- TS for H penetration into the Al/Ir-terminated IrAl(110) surface, the most weakly bound atom of an adsorbed layer of 9.8 H atoms/nm² (5 per cell), with the others left on the surface, between its most stable site up to 2.15 Å deep and that 2.15 to 4.3 Å deep: rev-vdW-DF2 signed vertical distance of H above the clean slab's top atoms -2.39 Å, r(H–nearest Ir) 1.67 Å, r(H–nearest Al) 1.78 Å, d(H–H) to the nearest other atom of the adlayer 3.82 Å, net charge on hydrogen (Bader partitioning) -0.44 e
- atomic hydrogen incorporated interstitially just below the Si-terminated (011) facet of IrSi, axes b < a < c, 1.3 H atoms/nm², most stable site up to 2.15 Å deep: rev-vdW-DF2 signed vertical distance of H above the clean slab's top atoms -2.51 Å, r(H–nearest Ir) 1.85 Å, r(H–nearest Si) 2.28 Å, net charge on hydrogen (Bader partitioning) -0.03 e
- atomic H on the Al-terminated RuAl(100) surface, 1.4 H atoms/nm², most stable site: rev-vdW-DF2 signed vertical distance of H above the clean slab's top atoms 1.92 Å, r(H–nearest Al) 1.62 Å, net charge on hydrogen (Bader partitioning) -0.74 e
- Al/Sc-terminated Al₃Sc(111) with one Al atom 4.9 Å below the surface replaced by H, H sits at the side of the vacancy, whose formation is included: rev-vdW-DF2 signed vertical distance of H above the clean slab's top atoms -3.90 Å, shift of H from its lattice site 1.39 Å, r(H–nearest Al) 1.82 Å, r(H–nearest Sc) 2.10 Å, net charge on hydrogen (Bader partitioning) -0.75 e, maximal displacement magnitude among host atoms 0.16 Å
- atomic hydrogen incorporated interstitially just below the Al-terminated (110) facet of Al₃Ti, 1.4 H atoms/nm², lowest-energy site within 2.15 Å below the surface: rev-vdW-DF2 signed vertical distance of H above the clean slab's top atoms -2.32 Å, r(H–nearest Al) 1.87 Å, r(H–nearest Ti) 1.93 Å, net charge on hydrogen (Bader partitioning) -0.89 e
- Si-terminated CoSi₂(111) with H at the transition state for inward diffusion, H coverage 2.0 × 10¹⁴ cm⁻², lowest-energy adsorption site ↔ lowest-energy subsurface site no deeper than 2.58 Å: rev-vdW-DF2 signed vertical distance of H above the clean slab's top atoms -0.92 Å, r(H–nearest Co) 1.61 Å, r(H–nearest Si) 1.68 Å, net charge on hydrogen (Bader partitioning) -0.52 e
- interstitial H in the subsurface of Al/Ni-terminated NiAl(110), hydrogen overlayer of 10.0 atoms/nm² (7 per cell), most loosely bound atom at its most stable interstitial site within a depth of 2.15 Å, others left adsorbed: rev-vdW-DF2 signed vertical distance of H above the clean slab's top atoms -2.10 Å, r(H–nearest Ni) 1.60 Å, d(H–H) to the nearest other atom of the adlayer 3.76 Å, net charge on hydrogen (Bader partitioning) -0.61 e
- H_Si in the surface plane of C54-TiSi₂(111) (Si termination), axes a < b < c, H sits at the side of the vacancy, whose formation is included: rev-vdW-DF2 (remark: the clean surface is partly reconstructed) signed vertical distance of H above the clean slab's top atoms 0.45 Å, shift of H from its lattice site 1.68 Å, r(H–nearest Si) 1.63 Å, r(H–nearest Ti) 1.98 Å, net charge on hydrogen (Bader partitioning) -0.60 e, maximal displacement magnitude among host atoms 0.28 Å
- H in place of one W atom in the top plane of the W(110) surface, H sits at the side of the vacancy, whose formation is included: rev-vdW-DF2 (remark: metastable, as the impurity lies lower away from the site) signed vertical distance of H above the clean slab's top atoms 0.87 Å, shift of H from its lattice site 1.70 Å, r(H–nearest W) 1.91 Å, net charge on hydrogen (Bader partitioning) -0.43 e, maximal displacement magnitude among host atoms 0.09 Å
- transition state for diffusion of H into the Al-terminated θ-CuAl2(001) surface, the most weakly bound atom of an adsorbed layer of 9.6 H atoms/nm² (7 per cell), with the others left on the surface, between its most stable site up to 2.15 Å deep and that 2.15 to 5 Å deep: rev-vdW-DF2 (remark: the saddle leads to a state with another adatom moved) signed vertical distance of H above the clean slab's top atoms -0.07 Å, r(H–nearest Al) 1.74 Å, r(H–nearest Cu) 2.00 Å, d(H–H) to the nearest other atom of the adlayer 2.55 Å, net charge on hydrogen (Bader partitioning) -0.74 e
- H at a subsurface interstitial site of Mo(110), hydrogen overlayer of 10.7 atoms/nm² (6 per cell), most loosely bound atom at its most stable interstitial site within a depth of 2.15 Å, others left adsorbed: rev-vdW-DF2 signed vertical distance of H above the clean slab's top atoms -0.38 Å, r(H–nearest Mo) 1.84 Å, nearest H–H distance for the H atom 2.05 Å, d(H–H) to the nearest other atom of the adlayer 2.05 Å, net charge on hydrogen (Bader partitioning) -0.47 e
- TS for H penetration into the Co/Si-terminated CoSi(100) surface, the most weakly bound atom of an adsorbed layer of 10.3 H atoms/nm² (8 per cell), with the others left on the surface, between its most stable site up to 2.15 Å deep and that 2.15 to 4.3 Å deep: rev-vdW-DF2 signed vertical distance of H above the clean slab's top atoms -2.76 Å, r(H–nearest Co) 1.48 Å, r(H–nearest Si) 1.66 Å, d(H–H) to the nearest other atom of the adlayer 5.00 Å, net charge on hydrogen (Bader partitioning) -0.43 e
- atomic H on the Si-terminated tetragonal WSi2(112) surface, most favorable site, 1.2 H atoms nm⁻²: rev-vdW-DF2 signed vertical distance of H above the clean slab's top atoms 1.61 Å, r(H–nearest Si) 1.51 Å, net charge on hydrogen (Bader partitioning) -0.58 e
- subsurface interstitial H under the stepped Ir(211) surface, the most weakly bound atom of an adsorbed layer of 9.6 H atoms/nm² (7 per cell), with the others left on the surface, most stable site up to 2.15 Å deep: rev-vdW-DF2 signed vertical distance of H above the clean slab's top atoms -1.82 Å, r(H–nearest Ir) 1.77 Å, d(H–H) to the nearest other atom of the adlayer 2.98 Å, net charge on hydrogen (Bader partitioning) -0.03 e
- H at a subsurface interstitial site of Pd(100), H: 1.6 at./nm², strongest-binding site 2.15–4.3 Å deep: rev-vdW-DF2 signed vertical distance of H above the clean slab's top atoms -3.86 Å, r(H–nearest Pd) 1.97 Å, net charge on hydrogen (Bader partitioning) -0.01 e
- atomic H on the Al(111) surface, 2.0 H atoms/nm², most stable site: rev-vdW-DF2 signed vertical distance of H above the clean slab's top atoms 0.74 Å, r(H–nearest Al) 1.92 Å, net charge on hydrogen (Bader partitioning) -0.91 e
- H in place of one Mo atom 1.1 Å below the Si-terminated tetragonal MoSi2(112) surface, H sits at the side of the vacancy, whose formation is included: rev-vdW-DF2 (remark: metastable, as the impurity lies lower away from the site) signed vertical distance of H above the clean slab's top atoms 0.63 Å, shift of H from its lattice site 2.36 Å, r(H–nearest Si) 1.50 Å, net charge on hydrogen (Bader partitioning) -0.57 e, maximal displacement magnitude among host atoms 0.41 Å
- H at a subsurface interstitial site of Rh(111), 1.8 H atoms/nm², lowest-energy site within 2.15 Å below the surface: rev-vdW-DF2 signed vertical distance of H above the clean slab's top atoms -0.68 Å, r(H–nearest Rh) 1.79 Å, net charge on hydrogen (Bader partitioning) -0.08 e
- transition state for diffusion of H into the ferromagnetic Co(0001) surface, H coverage 2.1 × 10¹⁴ cm⁻², lowest-energy adsorption site ↔ lowest-energy subsurface site no deeper than 2.15 Å: rev-vdW-DF2 signed vertical distance of H above the clean slab's top atoms -0.23 Å, r(H–nearest Co) 1.58 Å, net charge on hydrogen (Bader partitioning) -0.27 e, change in the slab's magnetic moment -0.6 μB
- H substituting for one Si atom in the top layer of the Ni/Si-terminated NiSi(111) surface, axes b < a < c, H sits at the side of the vacancy, whose formation is included: rev-vdW-DF2 signed vertical distance of H above the clean slab's top atoms 0.48 Å, shift of H from its lattice site 1.93 Å, r(H–nearest Ni) 1.60 Å, r(H–nearest Si) 1.66 Å, net charge on hydrogen (Bader partitioning) -0.48 e, maximal displacement magnitude among host atoms 0.42 Å
- H in place of one Cu atom 4.1 Å below the Cu(111) surface, H sits at the side of the vacancy, whose formation is included: rev-vdW-DF2 signed vertical distance of H above the clean slab's top atoms -5.13 Å, shift of H from its lattice site 1.70 Å, r(H–nearest Cu) 1.82 Å, net charge on hydrogen (Bader partitioning) -0.21 e, maximal displacement magnitude among host atoms 0.05 Å
- subsurface interstitial H under the Ru(0001) surface, 1.7 H atoms/nm², most stable site 2.15 to 4.3 Å deep: rev-vdW-DF2 signed vertical distance of H above the clean slab's top atoms -3.17 Å, r(H–nearest Ru) 1.91 Å, net charge on hydrogen (Bader partitioning) -0.18 e
- transition state for diffusion of H into the Al-terminated γ-TiAl(110) surface, indices of the four-atom cell, 1.5 H atoms/nm², between its most stable site on the surface and that up to 2.15 Å deep: rev-vdW-DF2 signed vertical distance of H above the clean slab's top atoms -1.98 Å, r(H–nearest Al) 1.72 Å, r(H–nearest Ti) 1.76 Å, net charge on hydrogen (Bader partitioning) -0.90 e
- Si-terminated PtSi(011) with H at the transition state for inward diffusion, axes b < a < c, 1.3 H atoms/nm², between its most stable site on the surface and that up to 2.37 Å deep: rev-vdW-DF2 signed vertical distance of H above the clean slab's top atoms -2.20 Å, r(H–nearest Pt) 1.74 Å, net charge on hydrogen (Bader partitioning) -0.02 e